BaHfBi₂O₈ (#12) by GGA-PBEsol -> formation energy -1.8 eV per atom
Ru2Cu (R32), on the lattice of Ru2Pt by GGA-PBEsol (remark: doubtful) -> resistivity from phonons at 300 K (in the basal plane) 130.8 μΩ cm, resistivity from phonons at 300 K (along c) 169.3 μΩ cm, electron-phonon coupling constant λ 1.088, electrons' mean free path at 300 K 1.091 nm
RbTlO₂ (#160) by PET-OMAD-S (machine-learned potential) -> volume 17 Å³ per atom
FrOsF₆ (#166), (101̄0) plane strained biaxially by +2%, remaining dimensions unchanged by r²SCAN -> largest spin moment on one atom 1.677 μB, energy relative to the unstrained cell 1.558 meV/atom, mean in-plane stress, positive in tension 0.603 GPa
TiRh₄ (#87) by PET-MAD-S 1.6 (machine-learned potential) -> lowest optical phonon at the zone centre (negative if imaginary) 154.3 cm⁻¹
D022 TaPd₃ (#139), (001) plane strained biaxially by +3%, remaining dimensions unchanged by CHGNet 0.3.0 (machine-learned potential) -> lowest optical phonon at the zone centre (negative if imaginary) 14.70 cm⁻¹
SrCuGe (I41md) by AM05 -> formation energy -0.4 eV per atom
delta-Al₃Ni₂ (#164) by r²SCAN+rVV10 -> volume 13 Å³ per atom